tetragonal UIrGa5(001) surface (space group P4/mmm), UGa termination above 2 Ga; r2SCAN meta-GGA; workfunction 3.30 eV
rhombohedral NiTi3S6(0001) surface (space group R-3), 3 S termination above Ti; r2SCAN meta-GGA; workfunction 5.70 eV
Zr6RuTe2 (space group P-62m), (11-20) surface, ending in Zr over 2 Zr; r2SCAN meta-GGA; workfunction 3.72 eV
B2 YIn(100) surface (space group Pm-3m), In termination above Y; r2SCAN meta-GGA; workfunction 3.96 eV
trigonal Ge2Sb2S5(11-21) surface (space group P-3m1), half a layer of S termination above Sb, S and Ge; r2SCAN+rVV10; workfunction 4.79 eV
tetragonal CuIr2O6(101) surface (space group P4_2/mnm), Cu termination above O; r2SCAN meta-GGA; workfunction 5.70 eV
tetragonal TiVN2(100) surface (space group P4/mmm), VN termination above TiN; r2SCAN meta-GGA; workfunction 3.67 eV
Heusler ScNi2Ga(111) surface, half a layer of Sc termination above Ni; r2SCAN meta-GGA; workfunction 2.89 eV
tetragonal LaFe2Ge2(001) surface (space group I4/mmm), half a layer of La termination above Ge; r2SCAN meta-GGA; workfunction 2.06 eV
β-YAl3 (space group R-3m), (10-11) surface, ending in YAl over Y; r2SCAN meta-GGA; workfunction 3.24 eV
tetragonal CaYPt4Si4(001) surface (space group P4mm), Ca termination above Pt; r2SCAN meta-GGA; workfunction 2.31 eV
hexagonal ErAgPb(10-10) surface (space group P-62m), Ag termination above ErAgPb; r2SCAN meta-GGA; workfunction 4.29 eV